First-principles data

formula; symmetry; system; functional; remark; result
La5NaTe8; I-4; -; r²SCAN; -; formation enthalpy -1.82 eV/atom
MgBeSi2As4; I-4; -; HSE06; -; "calculated smallest direct band-gap energy E_g,dir 1.78 eV; calculated band gap with SOC 1.68 eV; density 3.82 g/cm³; energy above the convex hull of competing phases 49 meV/atom"
Sc2RuSi2; C2/m; -; isotropic Eliashberg theory in r2SCAN; -; r2SCAN superconducting transition temperature from isotropic Eliashberg theory including any spin-orbit correction 0.5 K
Al4CdAs4Se; R3m; -; HSE06; -; cell volume per atom 23.9 Å^3/atom
(130) InTe2 surface; Cmcm; -; r²SCAN; -; surface energy per unit area 0.20 J m⁻²
Ta2Ba2O7; Cmcm; -; r2SCAN+rVV10; -; bulk modulus 108 GPa
Na2Bi4O7; C2/c; (11-1) surface; r2SCAN+rVV10; -; surface energy per unit area 0.42 J m⁻²
AsSe2; C2; -; HSE06+D3; -; HSE06-BTE average κ_lat at 300 K with no isotope scattering 1.67 W/(m K)
BaMn2Si2O7; C2/c; -; r2SCAN+U; -; cell volume per atom 13.8 Å^3/atom
Ga2MgSiN4; Pmn2_1; -; HSE06; -; "calculated smallest direct band-gap energy E_g,dir 4.54 eV; calculated band gap with SOC 4.46 eV; density 4.69 g/cm³; energy above the convex hull of competing phases 5 meV/atom"
In2Se2S; I4_1md; -; HSE06; -; "calculated smallest direct band-gap energy E_g,dir 2.35 eV; calculated band gap with SOC 2.28 eV"
TmAgTe2; P-421m; -; HSE06; 4f levels left out; "calculated smallest direct band-gap energy E_g,dir 1.45 eV; calculated band gap with SOC 1.37 eV"
TiLiSe2; P-3m1; -; LDA; -; bulk modulus 66 GPa
Ge2Te3; C2/m; -; r²SCAN; -; "shear modulus μ 3 GPa; elastic modulus 8 GPa"
ZnMg2O3; P-3m1; -; r2SCAN+rVV10; -; "density 4.79 g/cm³; energy above the convex hull of competing phases 26 meV/atom; cohesion energy 4.86 eV/atom"
HfNF; P2_1/c; -; r²SCAN; -; total magnetic moment per atom 0.00 Bohr magnetons per atom